Simulation summary

WMoSe2Te2 (P3m1, trigonal) by rev-vdW-DF2 => unit cell dimension a 3.418 Å, unit-cell parameter c 13.53 Å, crystal density 8.405 g cm⁻³, average nearest-neighbor distance 2.613 Å, average distance d_avg from Te to the 3 nearest atoms 2.726 Å
tungsten diselenide, isolated sheet, two layers, turned 180°, Se over W by rev-vdW-DF2 => unit cell dimension a 3.300 Å, average nearest-neighbor distance 2.543 Å, vertical height h between the lowest and highest atoms 9.952 Å, spacing d between monolayer centers in the bilayer 6.584 Å